Computed values

- AlGaO₃ in R3c, rhombohedral, -1% strain applied along the [0001] axis: PBEsol strain energy per atom 1.023 meV atom⁻¹, uniaxial tensile stress (negative in compression) -3.334 GPa
- ordered GaTe₀.₅Se₀.₅ in P3m1, trigonal, (0001) plane strained biaxially by +0.8%: r²SCAN+D3(BJ) strain energy per atom 0.939 meV atom⁻¹, avg. in-plane stress (+ = tension) 0.802 GPa
- CdZnTeSe in R3m, +3.6% shear strain between [1-100] and [0001]: Stillinger-Weber (force field) strain energy per atom 2.866 meV atom⁻¹, shear stress σs 0.902 GPa
- CoCu₂Ti in P4mm, tetragonal, (001) plane strained biaxially by +0.5%: LDA (remark: doubtful: it includes the strain energy of another functional's geometry) strain energy per atom 2.845 meV atom⁻¹
- Cd₂Mn₂SeTe₃ in Cm, monoclinic, +4.5% equibiaxial strain in (001), other strain components zero: PBEsol (remark: doubtful) strain energy per atom 34.26 meV atom⁻¹
- GeO₈Si₂Sn in Cmm2, orthorhombic, ε = -3% along [100], all other strain components zero: PBE (remark: doubtful) strain energy per atom 13.92 meV atom⁻¹
- O₈Ru₃W in Pmmm, orthorhombic, +1% equibiaxial strain in (001), other strain components zero: PET-MAD-S 1.6 (machine-learned potential) strain energy per atom 4.260 meV atom⁻¹, avg. in-plane stress (+ = tension) 6.225 GPa
- wurtzite InSb in P63mc, +3.6% uniaxial strain along [11-20]: PBE strain energy per atom 6.971 meV atom⁻¹, uniaxial tensile stress (negative in compression) 1.712 GPa